[HSE06@PBE] (11-20)-oriented rhombohedral Ca2IN surface (R-3m), thickness t = 7.5 Å: ionization energy = 4.1 eV
[WC] (010)-oriented orthorhombic Al2GaP3 surface (Imm2), thickness t = 17.4 Å: ionization energy = 5.5 eV
[DFT-LDA] MoSSe (Cm), sheet, 5 layers (remark: doubtful): ionization energy = 5.4 eV
[DFT (PBE)] Na2Te, (110) film, about 8 Å thick, with K for the outermost Na: ionization energy = 3.5 eV